Simulation summary

1. bare W(110), reaction HfCp2Cl2 → Hf(C5H5)2Cl* + Cl* (HfCp2Cl2 = dichlorobis(cyclopentadienyl)hafnium), 1.13 nm² cell: r2SCAN+rVV10 (remark: not checked against measurements) energy of the adsorbed products relative to the separated reactants, with surface annealing -2.80 eV
2. SiH2Cl* dissociation to SiH2* + Cl* at the (321) surface of molybdenum: r2SCAN+rVV10//rev-vdW-DF2 (remark: not checked against measurements) reaction energy for separately adsorbed reactants and products -1.18 eV
3. clean Ru(0001), reaction MoCl5 → MoCl4* + Cl* at a full inhibitor layer of aniline (bound by aniline → C6H6N* + ½ H2; 1.9 per nm²), 1.57 nm² supercell: r2SCAN+rVV10 (remark: not checked against measurements; other bonds change too; the inhibitors move aside, over an unknown barrier) E(adsorbed products) − E(separated reactants) -5.13 eV
4. the reaction SiBr2CH3* → SiBrCH3* + Br* on Si-terminated HfSi(210) (axes b < c < a): rev-vdW-DF2 (remark: not checked against measurements) reaction energy for separately adsorbed reactants and products -0.18 eV
5. reaction Ru(acac)(CO)2* → Ru(acac)(CO)* + CO* on Ru/Si-terminated CsCl-type RuSi(110), acac: acetylacetonate: r2SCAN+rVV10//rev-vdW-DF2 (remark: this method puts whole depositions too far uphill) reaction energy for separately adsorbed reactants and products -0.13 eV
6. decomposition of chemisorbed or physisorbed CH3N to surface-bound CH2N and H on Co/Si-terminated CoSi(100): rev-vdW-DF2 (remark: not checked against measurements) reaction energy for separately adsorbed reactants and products 0.39 eV
7. the reaction Al(hfac)(CH3)2* → Al(CH3)2* + hfac* on Al-terminated θ-CuAl2(001), hfac: hexafluoroacetylacetonate: optB88-vdW//rev-vdW-DF2 (remark: this method puts whole depositions too far uphill; the surface itself rearranges) reaction energy for separately adsorbed reactants and products 0.39 eV
8. reaction Sc(Cp)* → Sc(cyclo[CCHCHCHCH])* + H* on Sc/Si-terminated ScSi(010) (axes c < a < b): rev-vdW-DF2 (remark: this method puts whole depositions too far uphill; the program warned about an electronic state) reaction energy for separately adsorbed reactants and products -0.16 eV
9. the reaction SiHI3* → SiHI2* + I* on Si-terminated NbSi2(10-12): rev-vdW-DF2 (remark: not checked against measurements; an adsorbate has partly split) reaction energy for separately adsorbed reactants and products -0.62 eV
10. a-SiO2 with a surface OH coverage of 4.1 per nm², reaction O-H* + Hf(NMe2)4 → O-Hf(NMe2)3* + HNMe2 (Hf(NMe2)4 = tetrakis(dimethylamido)hafnium) at a full inhibitor layer of 1,2,4-triazole (bound by triazole + OH* → C2H2N3* + H2O; 3.4 per nm²), 1.45 nm² supercell: optB88-vdW//r2SCAN+rVV10 (remark: not checked against measurements; one patch of a glass that a learned potential made; other bonds change too; the slab has a lower form) E(adsorbed products) − E(separated reactants) -2.06 eV, reaction energy from the separated reactants to the separated products -1.47 eV
11. β-Si3N4(0001) with 6.0 OH and 6.0 NH per nm², reaction O-H* + Ru(EtCp)2 → O-Ru(EtCp)* + EtCpH (Ru(EtCp)2 = bis(ethylcyclopentadienyl)ruthenium), 1.50 nm² cell: optB88-vdW//r2SCAN+rVV10 (remark: not checked against measurements; the slab has a lower form) E(adsorbed products) − E(separated reactants) 0.33 eV, reaction energy from the separated reactants to the separated products 1.72 eV, overall energy change from isolated reactants to isolated products (with annealing of the surface) 1.64 eV, by-product desorption energy 1.39 eV
12. ring scission on Ir(211) (*cyclo[BBB] → *BBB): r2SCAN+rVV10//rev-vdW-DF2 (remark: not checked against measurements) reaction energy for separately adsorbed reactants and products -0.78 eV
13. otherwise clean 2×1-reconstructed Si(001) under an in-plane strain of −3.0%, reaction H* + H* → H2(g) (recombinative desorption) at neighbouring atoms of two dimers in one row (Si-H and Si-H), 2.22 nm² surface cell: rev-vdW-DF2//r2SCAN+rVV10 (remark: not checked against measurements; a state with two lone dangling bonds may have a lower, spin-polarized form) reaction energy ΔEr to the isolated products 1.35 eV, reaction energy, final state = products on the surface before desorption 1.27 eV, product desorption energy 0.07 eV
14. NHN* dissociation to N2* + H* at the (111) surface of copper: RPBE//rev-vdW-DF2 (remark: not checked against measurements) reaction energy for separately adsorbed reactants and products -1.84 eV
15. amorphous SiO2 with one OH group to six Si (modelled as Si36O75H6), reaction Si-O + H2O → Si-OH + H-O of one molecule with one Si-O bond, at one 1.63 Å bond picked for a low transition state, with the attacked Si bonded to 4 O, and the leaving O to 2 Si at an angle of 138° to the bond: rev-vdW-DF2 on r2SCAN+rVV10 geometries (remark: the same calculation in r2SCAN+rVV10 missed its lab check on reaction energies; the glass is a bond-switching model) energy of reaction from the separated gas molecule and glass, negative when energetically favored -0.12 eV
16. the reaction Si2Cl6* → 2 SiCl3* on Ni-terminated δ-Ni2Si(100) (axes b < a < c): rev-vdW-DF2 (remark: not checked against measurements) reaction energy for separately adsorbed reactants and products -2.08 eV
17. amorphous Na2Si2O5, reaction Si-O + H2O → Si-OH + H-O of one molecule with one Si-O bond, mean over 3 typical bonds: r2SCAN on r2SCAN+rVV10 geometries (remark: the same calculation in r2SCAN+rVV10 missed its lab check on reaction energies; a learned potential made the glass; the search is unsure in glasses with a metal; at some sites the attacked bond doesn't fully break; at some sites it includes a lasting rearrangement of the glass) energy of reaction from the separated gas molecule and glass, negative when energetically favored 0.19 eV
18. NH2/OH/NH-terminated amorphous Si2N2O (1.7, 3.4 and 3.4 groups/nm², respectively), reaction NH2* + aniline → NHPh* + NH3, 1.18 nm² supercell: r2SCAN+rVV10 (remark: not checked against measurements; its edge-sharing tetrahedra may be unusually reactive; one patch of a glass that a learned potential made; the slab has a lower form) E(adsorbed products) − E(separated reactants) -0.63 eV, reaction energy from the separated reactants to the separated products -0.23 eV, by-product desorption energy 0.40 eV
19. RhCl(CO)* fragmentation step giving RhCl* + CO* on an Rh(211) slab: r2SCAN+rVV10//rev-vdW-DF2 (remark: this method puts whole depositions too far uphill; the slab's lower magnetic state isn't used) reaction energy for separately adsorbed reactants and products -0.14 eV
20. dissociation of Al(N(CH3)2)3Br* into Al(N(CH3)2)3* and Br* on Al/Sc-terminated Al3Sc(111): optB88-vdW//rev-vdW-DF2 (remark: this method puts whole depositions too far uphill) reaction energy for separately adsorbed reactants and products -0.06 eV
21. a-Ta2O5 with a surface OH coverage of 4.7 per nm², reaction [C6H6N]* + MoCl5 → Cl* + [C6H6N]MoCl4* at a full inhibitor layer of aniline (bound by aniline + OH* → C6H6N* + H2O; 3.9 per nm²), 1.27 nm² supercell: r2SCAN+rVV10 (remark: not checked against measurements; in the adsorbed product the ligand only bridges to the surface; one patch of a glass that a learned potential made; the slab has a lower form) E(adsorbed products) − E(separated reactants) -0.72 eV
22. reaction Co(acac)* → Co(CH3C(O)CHC(CH2)O)* + H* on Al/Co-terminated CoAl(110), acac: acetylacetonate: optB88-vdW//rev-vdW-DF2 (remark: this method puts whole depositions too far uphill; the program warned about an electronic state) reaction energy for separately adsorbed reactants and products -0.26 eV
23. the reaction SiHBr2* → SiBr2* + H* on Si-terminated Mo3Si(110): rev-vdW-DF2 (remark: not checked against measurements) reaction energy for separately adsorbed reactants and products 0.20 eV
24. a-HfO2 with a surface OH coverage of 6.7 per nm², reaction O-[C3H7Cl2Si]* + Hf(NMe2)4 → O-Hf(NMe2)3* + [C3H7Cl2Si]NMe2* (Hf(NMe2)4 = tetrakis(dimethylamido)hafnium) at a full inhibitor layer of trichloro(propyl)silane (bound by Si(nPr)Cl3 + H* → SiC3H7Cl2* + HCl; 2.5 per nm²), less one molecule per cell,, 1.19 nm² supercell: r2SCAN+rVV10 (remark: not checked against measurements; one patch of a glass that a learned potential made) E(adsorbed products) − E(separated reactants) -0.92 eV
25. a-Al2O3 with a surface OH coverage of 7.2 per nm², reaction SiMe3(OMe) → SiMe3* + OMe* (SiMe3(OMe) = methoxytrimethylsilane), 1.11 nm² supercell: HSE06-D3(BJ)//r2SCAN+rVV10 (remark: not checked against measurements; one patch of a glass that a learned potential made; the product is barely a minimum; the slab has a lower form) E(adsorbed products) − E(separated reactants) -0.07 eV
26. F atom transfer from adsorbed SiF2I to the Si-terminated TaSi2(10-12) surface, leaving SiFI*: r2SCAN+rVV10//rev-vdW-DF2 (remark: not checked against measurements) reaction energy for separately adsorbed reactants and products 0.50 eV
27. O-covered TiN(111) (1 ML O in the sites the next N layer would occupy), 1/3 of the O carrying H, reaction O-H* + Ru(chd)(CO)3 → O-Ru(CO)3(chd·H)* (Ru(chd)(CO)3 = tricarbonyl(1,3-cyclohexadiene)ruthenium), 0.93 nm² supercell: rev-vdW-DF2//r2SCAN+rVV10 (remark: not checked against measurements) E(adsorbed products) − E(separated reactants) -0.37 eV
28. surface reaction HCO_ads → CH_ads + O_ads on tetragonal MoSi2(110) terminated by both Mo and Si atoms: RPBE//rev-vdW-DF2 (remark: not checked against measurements) reaction energy for separately adsorbed reactants and products -1.32 eV
29. the reaction MoO2Cl* → MoOCl* + O* on Si-terminated Mo5Si3(110): RPBE//rev-vdW-DF2 (remark: this method puts whole depositions too far uphill) reaction energy for separately adsorbed reactants and products -0.32 eV
30. bond scission in CNH2* to give NH2* and a carbon adatom on the Si-terminated PtSi(011) facet (axes ordered b < a < c): RPBE//rev-vdW-DF2 (remark: not checked against measurements; the surface itself rearranges) reaction energy for separately adsorbed reactants and products 0.21 eV
31. amorphous WO3 with 4.1 OH per nm² (a model of tungsten's native oxide), reaction HfCpCl3 → Hf(C5H5)Cl2* + Cl* (HfCpCl3 = trichloro(cyclopentadienyl)hafnium), 1.46 nm² cell: HSE06-D3(BJ)//r2SCAN+rVV10 (remark: not checked against measurements; one patch of a glass that a learned potential made) E(adsorbed products) − E(separated reactants) -0.12 eV
32. bare SrO-terminated tetragonal SrTiO3(001), etch step SF4(g) → F (on 2 Sr) + F (on 3 Sr and 1 Ti) + SF2 (on 2 O and 2 Sr) (SF4 breaking its S-F bond), 1.21 nm² surface cell: RPBE//r2SCAN+rVV10 (remark: not checked against measurements) ΔE from the separated reactants to the product -4.06 eV